DFT results

Q: What does PBEsol give for AlAuS2 [I-42d]?
A: The atomic volume is 20 Å3/atom.

Q: What does AM05 give for BAl3P3Sb [Pmm2]?
A: The E_form is -0.1 eV atom⁻¹.

Q: What does GFN1-xTB (tight binding) give for ordered In0.4Ga0.2Al0.4P [I-4m2]?
A: The c44 is 39.16 GPa, the Poisson's ratio (Hill) is 0.308, the empirically estimated Vickers hardness is 4.719 GPa, the speed of sound (longitudinal, polycrystalline) is 5.593 km s⁻¹, the transverse wave speed cT in a polycrystalline solid is 2.945 km s⁻¹ and the θD from the mean sound velocity is 342.7 K.

Task: estimate the PET-OMat-S (machine-learned potential) result for PdHf2Si2 [Immm] (at 3 GPa) (remark: without LO-TO splitting).
Answer: highest Γ-point phonon frequency 449 cm⁻¹